According to HSE06, a neutral interstitial nitrogen atom in tetragonal ordered Mg7In0.5Ga0.5 (space group P4/mmm) (64-atom cell, from the pure elements) (remark: doubtful: it includes the strain energy of another functional's geometry) has an energy of formation of -1.18 eV.
According to r²SCAN, a neutral silicon-site vacancy (site 2 of 9) in rhombohedral WCo4NiSi9 (space group R3m) (45-atom cell, from the pure elements) has an energy of formation of 2.46 eV.
At the PBEsol level, a neutral Hf-on-Ti antisite in HfNbTi2O8 (space group Immm) (36-atom cell, from the pure elements) shows an energy of formation of -0.98 eV.
At the r²SCAN level, a neutral phosphorus-site vacancy (site 2 of 3) in monoclinic Ga7P3As3Sb (space group Cm) (42-atom cell, from the pure elements) shows an energy of formation of 3.66 eV.
According to LAK, a neutral interstitial fluorine atom in orthorhombic RbBeCl3 (space group Cmc2_1) (30-atom cell, from the pure elements) (remark: doubtful: it includes the strain energy of another functional's geometry) has an energy of formation of -1.31 eV.
According to r²SCAN, a neutral barium-site vacancy in cubic Ba4Sb3 (space group I-43d) (28-atom cell, Ba-rich) has an energy of formation of 4.01 eV.
At the LDA level, a neutral zinc antisite on the tellurium site (site 5 of 5) in trigonal Mg2Zn4SeTe5 (space group P3m1) (36-atom cell, from the pure elements) (remark: doubtful: it includes the strain energy of another functional's geometry) shows an energy of formation of 5.04 eV.
At the HSE06 level, a neutral ruthenium-site vacancy (14-fold site) in tetragonal V2MoRu3 (space group P4/mmm) (24-atom cell, from the pure elements) (remark: doubtful: it includes the strain energy of another functional's geometry) shows an energy of formation of 1.98 eV.
At the r²SCAN level, a neutral sulfur-site vacancy (next to 2 In and 2 Sc) in orthorhombic ScIn2S4 (space group Imma) (28-atom cell, from the pure elements) shows an energy of formation of 1.94 eV.
At the r²SCAN+D3(BJ) level, a neutral O interstitial in Cu6BiO8 (space group Fm-3m) (30-atom cell, from the pure elements) shows an energy of formation of 0.53 eV.
At the PBEsol level, a neutral manganese antisite on the hafnium site (14-fold site) in trigonal Hf6MnAs2 (space group P31m) (27-atom cell, from the pure elements) shows an energy of formation of 0.89 eV.
At the PET-OMat-S+D3(BJ) (machine-learned potential) level, a neutral indium antisite on the sodium site (site 1 of 2) in rhombohedral Na2InBiI6 (space group R3) (40-atom cell, from the pure elements) shows an energy of formation of 1.88 eV.
At the PET-MAD-S 1.6 (machine-learned potential) level, a neutral Ge vacancy (site 3 of 4) in SnGe7 (space group P-4m2) (32-atom cell, Ge-rich) shows an energy of formation of 2.52 eV.
At the PBEsol level, a neutral phosphorus-site vacancy in tetragonal CaPt7Bi2P2 (space group I4/mmm) (24-atom cell, from the pure elements) shows an energy of formation of 3.36 eV.
According to HSE06, a neutral germanium-site vacancy (site 2 of 3) in tetragonal Sr2Pt3AuGe4 (space group P-4m2) (30-atom cell, from the pure elements) (remark: doubtful: it includes the strain energy of another functional's geometry) has an energy of formation of 1.34 eV.
At the PBEsol level, a neutral oxygen-site vacancy (3-fold site) in orthorhombic Cs2ZrO3 (space group Cmcm) (36-atom cell, from the pure elements) shows an energy of formation of 5.68 eV.
At the r²SCAN level, neutral interstitial strontium in monoclinic SrCa3Zn (space group Cm) (30-atom cell, from the pure elements) shows an energy of formation of 1.01 eV.
According to rMS-RPBEl, a neutral Nb-on-Sc antisite in ScNbPd6 (space group P4/mmm) (32-atom cell, from the pure elements) (remark: doubtful: it includes the strain energy of another functional's geometry) has an energy of formation of 2.78 eV.
According to LDA, a neutral iridium antisite on the magnesium site in tetragonal MgNb2Ir3 (space group P4/mmm) (24-atom cell, from the pure elements) (remark: doubtful: it includes the strain energy of another functional's geometry) has an energy of formation of 2.24 eV.
According to PBEsol, a neutral selenium-site vacancy (next to 2 Sb and 1 Ti) in a sheet of TiSbSe4 (36-atom cell, from the pure elements) has an energy of formation of 0.37 eV.
At the HSE06 level, a neutral niobium-site vacancy (next to 12 Nb and 2 V) in tetragonal Nb7V (space group I4/mmm) (32-atom cell, V-rich) (remark: doubtful: it includes the strain energy of another functional's geometry) shows an energy of formation of 3.10 eV.
At the r²SCAN-L level, a neutral Ta-on-W antisite in TaWMo2 (space group P4/mmm) (32-atom cell, from the pure elements) (remark: doubtful: it includes the strain energy of another functional's geometry) shows an energy of formation of -0.30 eV.
At the PBEsol+D3 level, a neutral Ga-on-Sb antisite (site 4 of 7) in In3Ga2Al2Sb7 (space group Cm) (42-atom cell, from the pure elements) (remark: doubtful: it includes the strain energy of another functional's geometry) shows an energy of formation of 1.64 eV.
At the PET-OMat-S (machine-learned potential) level, a neutral selenium-site vacancy (site 2 of 3) in rhombohedral LaY4Se5 (space group R-3m) (30-atom cell, from the pure elements) shows an energy of formation of 3.82 eV.
At the HSE06 level, a neutral B vacancy in Pd7B3 (space group P63mc) (40-atom cell, Pd-rich) (remark: doubtful: it includes the strain energy of another functional's geometry) shows an energy of formation of -0.40 eV.
At the SevenNet-0 (machine-learned potential) level, a neutral yttrium antisite on the lithium site in cubic Cs2LiYI6 (space group Fm-3m) (40-atom cell, from the pure elements) shows an energy of formation of 0.32 eV.
According to r²SCAN, a neutral hafnium-site vacancy in tetragonal Hf4Mn (space group I4/m) (25-atom cell, Hf-rich) has an energy of formation of 2.73 eV.
According to HSE06, a neutral nitrogen-site vacancy in orthorhombic ScTiN (space group Pnma) (24-atom cell, from the pure elements) (remark: doubtful: it includes the strain energy of another functional's geometry) has an energy of formation of 4.64 eV.
At the PBEsol level, a neutral Se vacancy in Cd3Zn3S4Se2 (space group P-4m2) (24-atom cell, from the pure elements) shows an energy of formation of 2.70 eV.
At the r²SCAN+rVV10 level, a neutral tellurium-site vacancy in rhombohedral CsCrTe2 (space group R-3m) (28-atom cell, from the pure elements) (remark: doubtful: it includes the strain energy of another functional's geometry) shows an energy of formation of 2.40 eV.
According to MACE-MPA-0 (machine-learned potential), a neutral Sb-on-In antisite (site 5 of 5) in In5Al3As6Sb2 (space group P1) (32-atom cell, from the pure elements) has an energy of formation of 1.27 eV.
At the r²SCAN level, a neutral nickel antisite on the platinum site in rhombohedral CaNiPt3O8 (space group R-3m) (26-atom cell, from the pure elements) shows an energy of formation of -0.66 eV.